crystal; space group; case; theory; remark; result; experiment
tetragonal Fe3Cu4Ga; P4/mmm; -; PBEsol; -; net magnetic moment 0.9 μB per atom; -
triclinic Na3LiH4Te4; P1; -; r2SCAN; doubtful; formation energy -0.5 eV per atom; -
tetragonal Pt5Ag; P4/mmm; -; HSE06; -; formation energy 0.0 eV per atom; -
Al6P5As; P-4m2; -1.6% uniaxial strain along [001]; HSE06; -; computed band gap 2.1 eV; -
rhombohedral SnGeSb2Se5; R3m; -; r2SCAN+rVV10; -; "elastic constant C33 33.71 GPa; elastic constant C44 13.90 GPa; Poisson's ratio (Hill average) 0.303"; -
tetragonal Zn5Se2Te3; I-4m2; -; MS2; -; computed smallest direct gap 1.413 eV; -
tetragonal Sc2TiGaO; P4/mmm; -; PBEsol; -; "density of states within about 0.2 eV of the Fermi level 0.739 states/eV per atom; spin polarisation near the Fermi level -1.00 %; shear modulus (Hill average) 68.51 GPa; Young's modulus (Hill average) 174.2 GPa; elastic constant C11 225.0 GPa; elastic constant C12 46.17 GPa"; -
CsRb2InCl6; R3; -; PET-OMat-S (machine-learned potential); -; volume 38 Å³ per atom; -
triclinic Ag2GaBSSe3; P1; (001) in-plane biaxial strain of +2%; r2SCAN; -; volume 21 Å³ per atom; -
α-tin selenide; -; -; HSE06; -; computed band gap 1.0 eV; band gap 0.9 eV (approximate)
rhombohedral La2PTe; R-3m; at the lattice parameters of La2AsTe; HSE06; -; computed band gap 0.0 eV; -
monoclinic Sr6SeTe3S2; C2; -; PET-MAD-S 1.6 (machine-learned potential); without LO-TO splitting; highest zone-center phonon frequency 206 cm⁻¹; -
Mg3BN3; P63/mmc; -; r2SCANh; -; computed smallest direct gap 2.511 eV; -
orthorhombic HfZr2Pt3Ga3; Amm2; -; PBEsol; -; volume 17 Å³ per atom; -
orthorhombic In3Al2NP4; Imm2; -; GFN1-xTB (tight binding); -; volume 22 Å³ per atom; -
RbHS; P21/m; +1.5% biaxial strain in the (010) plane; r2SCAN; without LO-TO splitting; highest zone-center phonon frequency 2657 cm⁻¹; -
NbSi; Fm-3m; -; PBEsol; -; "density of states within about 0.2 eV of the Fermi level 0.695 states/eV per atom; mean Fermi velocity 5.347 10⁵ m/s; Drude plasma energy (mean over directions) 5.817 eV; resistivity times mean free path, ρλ (mean over directions) 8.098 10⁻¹⁶ Ω m²; energy relative to the Cmcm structure 380.0 meV/atom"; -
tetragonal Cs2ZnF4; I4/mmm; at the lattice parameters of Fr2ZnF4; PBEsol; -; static dielectric constant 10; -
tetragonal In2SnF4; I4/mmm; -; LDA; -; formation energy -2.0 eV per atom; -
PbZn3Se2Te2; Amm2; -; HSE06; -; computed band gap 1.6 eV; -
Pd2AuZn3; P4/mmm; at 5 GPa; r2SCAN; -; "lattice constant a 2.922 Å; lattice constant c 9.894 Å; density 11.91 g/cm³; mean distance to the nearest neighbour 2.626 Å; shortest distance from Au to its first shell of neighbours 2.716 Å; longest distance from Au to its first shell of neighbours 2.922 Å"; -
half-Heusler ScPtSb; F-43m; (110) in-plane biaxial strain of -1%; PET-MAD-S 1.6 (machine-learned potential); -; "energy relative to the unstrained cell 3.019 meV/atom; mean in-plane stress, positive in tension -2.245 GPa"; -
trigonal Ta3TiC2Sn2; P3m1; -; TM; -; density of states within about 0.2 eV of the Fermi level 0.493 states/eV per atom; -
cubic VCr2; Fd-3m; -; HSE06; without LO-TO splitting; highest zone-center phonon frequency 474 cm⁻¹; -
rhombohedral In2Al5P7; R3m; -; PET-MAD-S 1.6 (machine-learned potential); -; "elastic constant C44 35.71 GPa; Poisson's ratio (Hill average) 0.271; Vickers hardness (empirical estimate) 6.123 GPa; longitudinal speed of sound in a polycrystal 6.406 km/s; transverse speed of sound in a polycrystal 3.592 km/s; elastic Debye temperature 425.1 K"; -
rhombohedral KCuCl2; R-3m; (0001) in-plane biaxial strain of +1%; HSE06+BSE; -; "binding energy of the lowest direct exciton 2.652 eV; energy of the lowest bright exciton 3.747 eV"; -
InGa2P3; I-4m2; +3% biaxial strain in the (001) plane; r2SCAN; -; "energy relative to the unstrained cell 14.52 meV/atom; mean in-plane stress, positive in tension 3.461 GPa"; -
orthorhombic YGa2; Cmcm; at the lattice parameters of ScGa2; r2SCAN; -; computed band gap 0.0 eV; unstrained YGa2 (C32, P6/mmm): band gap 0 eV (a metal, no gap)
cubic Zn3Ge; Pm-3m; at the lattice parameters of Cu3Ge; WC; -; computed band gap 0.0 eV; -
trigonal HfPt3S8; P-3m1; at the lattice parameters of TiPt3S8; HSEsol; -; computed smallest direct gap 1.709 eV; -
orthorhombic strontium aluminate; Pnma; pressurized to 2.5 GPa; PBEsol; -; static dielectric constant 12; -
B1 yttrium nitride; -; (001) plane strained biaxially by +1.5%, remaining dimensions unchanged; vdW-DF; -; lowest optical phonon at the zone centre (negative if imaginary) 149.1 cm⁻¹; -